Computed values

- orthorhombic Ir3Si4(100) with a cubic PdAs2(100) overlayer: r²SCAN+rVV10 work of separation 2.35 J/m², shortest distance across 2.42 Å, contact potential 0.37 eV
- rhombohedral YOF(0001) with a trigonal BaMg2Sb2(0001) overlayer: r²SCAN+rVV10 work of separation 0.47 J/m², shortest distance across 1.99 Å, interface dipole 1.33 eV
- cubic SiGe(110) with an orthorhombic GeSe(001) overlayer: r²SCAN+rVV10 work of separation 1.18 J/m², shortest distance across 2.34 Å, interface dipole -0.58 eV
- tetragonal AlInAs2(100) [zincblende (110)] with a rhombohedral TlBiTe2(01-12) overlayer: r²SCAN+rVV10 work of separation 0.48 J/m², shortest distance across 2.62 Å, interface dipole -0.15 eV
- Pmc21 ScAlN2(010) [wurtzite (10-10)] on R3m GeTe(11-20): r²SCAN+rVV10 work of separation 1.55 J/m², shortest distance across 1.91 Å, interface dipole -2.26 eV
- P6/mmm YSi2(11-20) on Fm-3m Co2FeAl(111): r²SCAN+rVV10 work of separation 4.08 J/m², shortest distance across 2.22 Å, contact potential -0.24 eV
- hexagonal MoSe2(0001) with a hexagonal Hf(0001) overlayer: r²SCAN+rVV10 (remark: this method failed a lab check: work of separation) work of separation 2.26 J/m²
- Cu(001)/HfGeO4(001) (scheelite structure) stack: r²SCAN+rVV10 (remark: this method failed a lab check: a work of adhesion's change between two substrates) work of separation 1.08 J/m², work of adhesion (at most twice the metal's surface energy) 1.08 J/m², contact angle 118 degrees
- Fd-3m Gd2Ti2O7(110) on Cmc21 BaMgF4(010): r²SCAN+rVV10 work of separation 0.74 J/m², shortest distance across 2.14 Å, interface dipole -0.68 eV
- tetragonal AgInSe2(103) with a tetragonal CuInTe2(103) overlayer: r²SCAN+rVV10 work of separation 1.30 J/m², shortest distance across 2.40 Å, interface dipole -0.64 eV
- Im-3m Li(110) on P-1 Mg2V2O7(001): r²SCAN+rVV10 (remark: this method failed a lab check: work of separation) work of separation 2.22 J/m²
- hexagonal CdBr2(0001) [4H polytype] with a hexagonal BeO(10-10) overlayer: r²SCAN+rVV10 work of separation 0.26 J/m², shortest distance across 3.09 Å, interface dipole 0.22 eV
- orthorhombic CaZrO3(010) with an orthorhombic Sr3P4(110) overlayer: r²SCAN+rVV10 work of separation 1.19 J/m², shortest distance across 2.40 Å, interface dipole -0.08 eV
- tetragonal ZrAl3(001) with a tetragonal VNi3(001) overlayer: r²SCAN+rVV10 work of separation 4.63 J/m², shortest distance across 2.34 Å, contact potential 0.31 eV
- Cu(111) on Ti2N(110) (anti-rutile structure): r²SCAN+rVV10 work of separation 3.03 J/m², work of adhesion (at most twice the metal's surface energy) 3.03 J/m², contact angle 51 degrees, spacing 1.68 Å
- R-3m RbPrSe2(10-14) on F-43m BP(110): r²SCAN+rVV10 work of separation 0.73 J/m², shortest distance across 2.18 Å, interface dipole -1.94 eV
- cubic HfB12(110) with a cubic RuAl(110) overlayer: r²SCAN+rVV10 work of separation 5.34 J/m², shortest distance across 2.09 Å, contact potential -0.19 eV
- tetragonal ScPO4(110) with a cubic TaC(100) overlayer: r²SCAN+rVV10 (remark: this method failed a lab check: work of separation) work of separation 0.72 J/m²
- Ba(110) on HfO2(110) (polar orthorhombic hafnia structure): r²SCAN+rVV10 (remark: this method failed its lab check) work of separation 1.32 J/m², work of adhesion (at most twice the metal's surface energy) 0.80 J/m², contact angle 0 degrees
- cubic LiZnN(110) with a cubic AlAs(110) overlayer: r²SCAN+rVV10 work of separation 1.16 J/m², shortest distance across 1.84 Å, interface dipole 1.56 eV
- trigonal ZrS2(0001) with a hexagonal YInO3(11-20) overlayer: r²SCAN+rVV10 work of separation 0.58 J/m², shortest distance across 1.88 Å, interface dipole -0.34 eV
- Pnma LaYO3(100) on Fddd Ag2SeO4(011): r²SCAN+rVV10 work of separation 1.24 J/m², shortest distance across 2.12 Å, interface dipole -0.12 eV
- tetragonal Cu2ZnGeS4(001) with an orthorhombic GeF2(100) overlayer: r²SCAN+rVV10 work of separation 0.26 J/m², shortest distance across 2.38 Å, interface dipole -0.60 eV
- orthorhombic Zn2SnO4(001) [spinel (100)] with a tetragonal NbGa3(001) overlayer: r²SCAN+rVV10 (remark: this method failed a lab check: work of separation) work of separation 1.54 J/m²
- I4/mcm CoSn2(110) on P-4m2 InGaSb2(001) [zincblende (100)]: r²SCAN+rVV10 (remark: this method failed a lab check: work of separation) work of separation 1.30 J/m²
- F-43m CdS(110) on P-4m2 AlInP2(112) [zincblende (110)], fit 2: r²SCAN+rVV10 work of separation 1.62 J/m², shortest distance across 2.30 Å, interface dipole 0.03 eV
- trigonal SrMg2Bi2(0001) with a rhombohedral Al4C3(0001) overlayer: r²SCAN+rVV10 work of separation 0.67 J/m², shortest distance across 2.42 Å, interface dipole -0.65 eV
- P42/mnm RuO2(100) on P21/c MoO2(10-1): r²SCAN+rVV10 work of separation 2.84 J/m², shortest distance across 1.87 Å, contact potential 0.96 eV
- Pm-3n V3Ge(111) on R-3m Ba2NF(0001): r²SCAN+rVV10 (remark: this method failed a lab check: work of separation) work of separation 1.32 J/m²
- SiC(110) [F-43m] with an orthorhombic BiGaO3(001) overlayer: r²SCAN+rVV10 work of separation 2.21 J/m², shortest distance across 1.66 Å, interface dipole -0.29 eV
- R-3m Ba3As2O8(01-15) on I-42d AgAlSe2(103): r²SCAN+rVV10 work of separation 1.24 J/m², shortest distance across 1.81 Å, interface dipole -2.07 eV
- monoclinic Ag2ZnSiS4(010) with an orthorhombic PtGe2(010) overlayer: r²SCAN+rVV10 (remark: this method failed a lab check: work of separation) work of separation 0.87 J/m²